{"compound": "cubic Cu", "space_group": "Fm-3m, no. 225", "system": "solute element Ga at the (111)-oriented free surface, substitutional Ga on a first-layer Cu site at the terrace center, unreconstructed (557) with {100}-microfaceted (A) steps, terrace width 12.4 Å, Ga spacing 7.6 Å parallel to the step", "method": "DFT-PBEsol", "vertical distance above the unrelaxed terrace plane [Å]": 0.17, "minimum Ga-Cu distance [Å]": 2.51}
{"compound": "cubic Mo", "space_group": "Im-3m, no. 229", "system": "atomic Si_ads on the (110) face, surface: vicinal (5 4 -1), unreconstructed, step direction: [1-11], terrace width: 11.5 Å, coverage: 1 Si per 8.1 Å of step, site: terrace center, Mo neighbors: 4 (terrace)", "method": "DFT-PBEsol", "vertical distance above the unrelaxed terrace plane [Å]": 1.70, "minimum Si-Mo distance [Å]": 2.42}
{"compound": "hexagonal Ru", "space_group": "P63/mmc, no. 194", "system": "solute element Mn at the (0001)-oriented free surface, Mn replacing a surface-layer Ru atom halfway across the terrace, one for every 8.1 Å of step, close-packed, square-faceted A step on unreconstructed vicinal (01-19) with alternating A and B steps an average of 10.5 Å apart", "method": "DFT-PBEsol", "vertical distance above the unrelaxed terrace plane [Å]": -0.04, "minimum Mn-Ru distance [Å]": 2.58}